Calculated properties

Calculations on VBO4 [I-4] with r2SCAN meta-GGA yield a percent a-axis strain at 1% volumetric strain of 0.47 and a percentage lattice strain Δc/c at 1% volume dilatation of 0.05.